Calculated properties

triclinic C22H24S4 [P-1] by DFT-LDA → hole eff. mass (directional harmonic avg.) 2.200 m0
tetragonal Ag1 Au1 Ga2 Se4 [I-4], +0.75% uniaxial strain along [100] by HSE06 hybrid DFT → theoretical band-gap energy 0.81 eV
tetragonal Ag1 Fe3 Ti8 [P4/mmm] by PET-OMat-S (machine-learned potential) → lowest ω_opt(Γ) (< 0 if imaginary) 48.20 1/cm
rhombohedral mercury sulfide (HgS) [R3m] by Stillinger-Weber (force field) → arithmetic mean of the Voigt and Reuss shear moduli 24.23 GPa, polycrystalline Young's modulus (Hill) 65.03 GPa, C11 102.9 GPa, C12 53.88 GPa, C13 49.01 GPa, C33 107.7 GPa